Calculated properties

At the r²SCAN level, a Ga atom (bonded to 4 O; to 5 O without the defect; 3.45 Å from the defect) at an O vacancy (charge +2; the missing O was bonded to 1 In, 1 Ga and 1 Zn; nearest metals Ga at 2.0 Å, Zn at 2.3 Å, In at 2.8 Å, Ga at 3.1 Å and Zn at 3.1 Å) in In-Ga-Zn oxide (amorphous, 1:4:1 metal atomic ratio) (remark: such values missed their lab check; a learned potential made the glass; includes a lasting rearrangement of the glass) shows a ⁷¹Ga C_Q of 20.7 MHz and an EFG tensor asymmetry of 0.40.

At the HSE06 on r2SCAN geometries level, a Ga atom (bonded to 5 O; 3.25 Å from the defect) at interstitial H (charge -1; as H on metal; nearest metals Ga at 1.5 Å, Ga at 2.5 Å, Ga at 2.8 Å, Ga at 3.0 Å and Ga at 3.2 Å) in amorphous Ga2O3 (remark: such values missed their lab check; a learned potential made the glass; usually not the lowest form at this charge; includes a lasting rearrangement of the glass) shows a ⁷¹Ga C_Q of 18.3 MHz.

At the r²SCAN level, a Ga atom (bonded to 4 O at 1.80 to 1.91 Å) in In-Ga-Zn oxide (amorphous, 2:3:1 metal atomic ratio) (quenched structure 8, no defects) (remark: such values missed their lab check; a learned potential made the glass; the sign means little, as η is near 1) shows a ⁷¹Ga C_Q of -15.9 MHz and an EFG tensor asymmetry of 0.97.

According to LAK on r2SCAN geometries, a Ga atom (bonded to 4 O; 3.47 Å from the defect) at an O vacancy holding two H (charge +2; as one H on metal and a hydroxyl; the missing O was bonded to 2 Ga and 1 Zn; nearest metals Ga at 1.9 Å, Ga at 1.9 Å, Ga at 3.5 Å, Zn at 3.8 Å and Ga at 3.8 Å) in Ga-Zn-O in the amorphous phase (Ga:Zn at. ratio 1:1) (remark: such values missed their lab check; a learned potential made the glass; includes a lasting rearrangement of the glass) has a ⁷¹Ga C_Q of 11.8 MHz.